DFT results

[r2SCAN ΔSCF on r2SCAN+rVV10 geometries] Co(0001) (clean surface), Si atom (in Cl2Si; bonded to 2 Cl, and to 2 Co of the surface) of reacted SiCl4 (split into Cl2Si (on Co) and 2 × Cl (on Co)), adsorbed at an areal density of 1.19/nm² (remark: its lab check passed, but had no case like this; other products may be lower): core-level Si 2p3/2 binding energy (from the Fermi level, calibrated to one measured line) = 100.44 eV
[harmonic transition-state theory on rev-vdW-DF2] the reaction cyclo[CCCH2CHCHCHCH2CH]* → cyclo[CCCH2CHCHCCH2CH]* + H* on Rh(211) (remark: this method missed its lab check on barriers): log10 of the forward rate constant in s⁻¹ (200 °C) = 4.5, log10 of the forward rate constant in s⁻¹ (300 °C) = 6.0, log10 of the forward rate constant in s⁻¹ (400 °C) = 7.0, log10 of the backward rate constant in s⁻¹ (300 °C, per site at unit coverages) = 7.3
[r2SCAN+rVV10] HfO2 (Pca2₁), +3% biaxial strain in the (001) plane of the film: mean Born effective charge of Hf = 5.20 e, mean Born effective charge of O = -2.60 e
[r2SCAN] Ru in P63/mmc, free-standing 0.64 nm thick (0001) film, 3 atomic layers thick, top surface covered by an ordered chlorine overlayer at 7.9 atoms nm⁻², T = 300 K, current ∥ [11-20] (remark: not checked against measurements; the adsorbed atoms are so close that they probably repel and overlap): ballistic conductance per width = 11.7 G₀/nm, ballistic conductance per cross-sectional area = 1.42 ×10¹⁵ S/m², ratio to the bulk's ballistic conductance per area = 0.976, ratio to the bulk's conductivity (at the same constant relaxation time) = 0.811, ratio to the clean film's ballistic conductance (along the same crystal direction) = 0.871
[PBE0-D3(BJ)/SMD//B3LYP-D4] HF-promoted aqueous Si–F hydrolysis in Si(SiH3)3–F (a model cluster for Si after halogen etching), plus 3 explicit H2O, etchant conc. 1 M, proceeding associatively (remark: this method missed its lab check): Gibbs energy of the reactant complex relative to the separated reactants (25 °C) = 30.5 kJ/mol, Gibbs energy of the intermediate relative to the separated reactants (adduct, 25 °C) = 54.9 kJ/mol, Gibbs energy of the second transition state relative to the separated reactants (Si-F breaks and H transfer, 25 °C) = 72.1 kJ/mol, Gibbs energy of the product complex relative to the separated reactants (25 °C) = 35.6 kJ/mol
[PBEsol ΔSCF on r2SCAN+rVV10 geometries] clean RuAl(110) surface, surface Al atom (bonded to 6 Ru and 4 Al, and to 2 C and Ru of the adsorbate; 0.1 Å below the adsorbate-free surface's top heavy atom) beside reacted tricarbonyl(2,3-dimethylbutadiene)ruthenium (split into C8H10O2Ru (on Al and Ru) and CO (on Ru)), adsorbed at an areal density of 1.00/nm² (remark: its lab check passed, but had no case like this; its calibration, in a metal, may not carry over; other products may be lower): core-level Al 2p3/2 binding energy (from the Fermi level, calibrated to one measured line) = 72.28 eV
[rev-vdW-DF2] Mo(NMe2)4 adsorbed on TiN(111), with a full layer of O in the places of the next N, and H on one O in three, coverage 1.08 per nm², reacted: MoC8H27N4 (with H3 from the surface, on O) (remark: not checked against measurements; an idealized termination; other products may be lower): reactive adsorption energy from the gas (negative if exothermic) = -1.86 eV
[HISS] a Si dangling bond (backed by two Si and one O) near the interface of Al2O3 on Si(001), 0.6 Å into the Si from interface 1, the upper (001) face of Si against Al2O3, total charge 0, reaction: Si• + HF → Si-F + H (remark: one path at one site in one model; the released atom ends up bonded, not free; not checked against measurements): energy of the initial state relative to the neutral dangling bond alone and HF in the gas = -0.51 eV, energy of the final state relative to the neutral dangling bond alone and HF in the gas = -0.72 eV, reaction energy from separated reactants to separated products = 0.06 eV